Computed values

AlC2SiTi4 (P-6m2) by HSE12 → density of states within about 0.2 eV of the Fermi level 0.266 states/eV per atom
(10-10) Ca2O3Sr surface (P-3m1), 9.0 Å film by rigid-ion Morse (force field) → surface energy 2.04 J/m²
Nb2CrPt9 (P4/mmm), neutral Pt vacancy (site 3 of 4), 24-atom cell by AM05 → density of states within about 0.4 eV of the Fermi level 0.646 states/eV per atom, spin polarisation near the Fermi level 38.97 %, net spin moment of the cell 8.386 μB, largest spin moment on one atom 3.412 μB
(100) LaMgSn surface (P4/nmm), 13.8 Å film by PBEsol → surface energy 1.02 J/m²